DFT results

## the gas-phase dissociative ionization e⁻ + SnMe(OH) → SnMe⁺ + OH + 2 e⁻
r2SCAN-D4//ωB97X-D3(BJ) results
remark: not checked against measurements
minimum energy thermochemically required for the reaction at 0 K: 10.75 eV

## surface reaction between MoCl$_{5}$* and AlH$_{3}$* giving AlH$_{3}$Cl* and MoCl$_{4}$* on molybdenum (110)
optB88-vdW//rev-vdW-DF2 results
remark: the same calculation in rev-vdW-DF2 missed its lab check; only an estimate, as no saddle converged
activation energy relative to the separately adsorbed reactants: 0.47 eV

## Al,Y-codoped t-ZrO$_{2}$ (P42/nmc) with 3.12% Al and 3.12% Y on the cation sublattice and 1.56% of O sites vacant for charge compensation, zero pressure, one Zr$_{30}$AlYO$_{63}$ SQS
r2SCAN+rVV10 results
effective coordination number of Al: 4.0
d$_{mean}$(Al), bond length: 1.819 Å
effective coordination number of Zr: 6.6
d$_{mean}$(Zr), bond length: 2.149 Å
effective coordination number of Y: 7.7
d$_{mean}$(Y), bond length: 2.322 Å

## hydrogenated a-SiC containing 42 atom % H (Si$_{40}$C$_{44}$H$_{60}$ supercell), one H2O molecule, at one supercell's bottleneck, with a closest H–H contact of 1.45 Å and its centre 1.4 Å from the nearest atom of the empty host
r2SCAN+rVV10 results
remark: the glass is a bond-switching model
hop distance over the barrier: 3.4 Å
greatest start-to-end displacement of an atom of the glass matrix in the activated hop: 1.9 Å
hopping barrier for that one jump from its shallower minimum, using coarser settings: 0.11 eV
E$_{m}$ of that single hop from its lower-energy site (coarser settings): 0.82 eV

## Ge [Fd$\bar{3}$m], slip by 1/2[1-10] on (111), shuffle set
PBEsol on r2SCAN geometries results
remark: not checked against measurements
γ$_{us}$ (normal and lateral relaxation): 1122 mJ/m²

## amorphous SiO$_{2}$ with 4.1 OH/nm², reaction Ru(C6H6)(chd) → Ru(C6H6)* + chd (Ru(C6H6)(chd) = (benzene)(1,3-cyclohexadiene)ruthenium) at a full inhibitor layer of bis(dimethylamino)dimethylsilane (bound by SiMe2(NMe2)2 + H* → SiC4H12N* + C2H7N; 2.1 per nm²), less one molecule per cell,, 1.45 nm² supercell
r2SCAN+rVV10 results
remark: not checked against measurements; one patch of a glass that a learned potential made; other bonds change too; the reference layer relaxed to a lower form; the slab has a lower form
E(separated products) − E(separated reactants): 1.52 eV

## amorphous oxide of In and Ga in the atomic ratio 1:1, O atom (bonded to 2 In and 1 Ga at 1.89 to 2.19 Å), undefected host, quenched structure no. 1
r2SCAN meta-GGA results
remark: such values missed their lab check; a learned potential made the glass
oxygen-17 quadrupolar coupling C_Q: 5.06 MHz
EFG tensor asymmetry: 0.63

## single gas-phase pair of neutral Mn and Co atoms, head-on impact, CM-frame energies, lowest electronic state obtained
scalar-relativistic PBE0 results
remark: not checked against measurements
apsis of the collision at 1 eV: 1.788 Å
apsis of the collision at 3 eV: 1.617 Å
apsis of the collision at 10 eV: 1.351 Å
apsis of the collision at 30 eV: 1.126 Å
apsis of the collision at 100 eV: 0.904 Å
apsis of the collision at 300 eV: 0.703 Å

## δ-AuSn, relaxed using the r2SCAN functional
r2SCAN + SOC + Boltzmann transport with a constant mean free path results
remark: the same calculation in r2SCAN missed its lab check
effective carrier density derived from the magnitude of the averaged Hall coefficient at 295 K: 4.03 ×10²² cm⁻³
295 K Hall mobility per nm of MFP: 1.35 cm2/V·s

## scandium rhodium silicide (ScRh$_{3}$Si$_{7}$) [R$\bar{3}$c], relaxed using the r2SCAN functional
HSE06 + Boltzmann transport with a constant relaxation time results
remark: the same calculation in r2SCAN missed its lab check on Hall coefficients for a constant mean free path; the mean Hall coefficient's sign depends on the scattering that is assumed; so anisotropic that a polycrystal's value can lie far from the mean
weak-field ordinary Hall coefficient at 295 K with the magnetic field along the a axis: 6.86 ×10⁻¹⁰ m³/C
ordinary part of the weak-field Hall coefficient at 295 K for H//c (R$_{H}$ < 0 if electron-like): -5.59 ×10⁻¹⁰ m³/C
295 K ordinary Hall coeff. (low field, avg. over directions, − for electrons, + for holes): 2.71 ×10⁻¹⁰ m³/C

## SiMe3(OEt) adsorbed on Si(100)-(2×1), with one Cl on each dimer atom, coverage 0.85 per nm², intact
HSE06-D3//r2SCAN+rVV10 results
remark: not checked against measurements
adsorption energy, defined as E(adsorbate/surface) − E(surface) − E(free adsorbate): -0.45 eV

## tungsten cobalt boride (WCoB) [Pnma], r²SCAN geometry, b < a < c setting
HSE06 + Boltzmann transport with a constant relaxation time results
remark: the same calculation in r2SCAN missed its lab check on Hall coefficients for a constant mean free path
weak-field ordinary Hall coefficient at 295 K with the magnetic field along the a axis: 4.78 ×10⁻¹⁰ m³/C
ordinary Hall effect (OHE) coefficient in a weak b-axis magnetic field at 295 K (negative for electrons): 8.71 ×10⁻¹⁰ m³/C
ordinary part of the weak-field Hall coefficient at 295 K for H//c (R$_{H}$ < 0 if electron-like): -11.6 ×10⁻¹⁰ m³/C
295 K ordinary Hall coeff. (low field, avg. over directions, − for electrons, + for holes): 0.625 ×10⁻¹⁰ m³/C

## polar orthorhombic (Pca21) HfO2 with In on 12.5% of the cation sites and Ta on 12.5% of the cation sites, stress-free, one quasi-random Hf24In4Ta4O64 cell, uniform polarization reversal with oxygen crossing the cation planes, through Pbcm
DFT (PBEsol) results
remark: the same calculation in r2SCAN+rVV10 missed its lab check; real films switch at far lower fields
homogeneous-switching coercive field from the path's steepest slope, forward: 19.2 MV/cm
intrinsic switching field from the maximum slope of the energy path, backward: 17.3 MV/cm

## non-crystalline In–Ga–Zn oxide with [In]:[Ga]:[Zn] = 1:3:6, H atom (neighbours Ga at 1.73 Å (which has 3 O), Zn at 1.85 Å (3 O), Zn at 2.15 Å (3 O); nearest O at 2.68 and 2.75 Å) at an O vacancy holding two H (charge +2; as one H on metal and a hydroxyl; the missing O was bonded to 1 In, 1 Ga and 2 Zn; nearest metals Ga at 1.9 Å, Zn at 2.0 Å, Zn at 2.2 Å, In at 3.1 Å and Ga at 3.5 Å)
r2SCAN meta-GGA results
remark: such values missed their lab check, which had only other elements; a learned potential made the glass; the sign means little, as η is near 1
²H quadrupole coupling constant C_Q: 0.037 MHz
EFG tensor asymmetry: 0.86

## TaN [P-62m], F migration by the interstitial mechanism, on the way F takes a site of N and pushes that atom out, in the fastest direction, along [001]
r2SCAN + harmonic transition-state theory results
remark: not checked against measurements; a lower path may have been missed
log₁₀ D (D in m²/s) at 100 °C: -67.0
log₁₀ D (D in m²/s) at 400 °C: -39.7
log₁₀ D (D in m²/s) at 800 °C: -27.1
activation energy for diffusion from the Arrhenius slope at 400 °C: 4.52 eV
log10 D$_{0}$ (D$_{0}$ in m²/s, T = 400 °C): -5.8

## wurtzite-type Al$_{0.67}$Sc$_{0.33}$N with yttrium substituted on 8.33% of the cation sites, (0001) film, -1% biaxial strain, one Al$_{28}$Sc$_{16}$Y$_{4}$N$_{48}$ SQS
r2SCAN meta-GGA results
remark: the same calculation in r2SCAN+rVV10 missed its lab check
electromechanical coupling coefficient k_t²: 15.9 %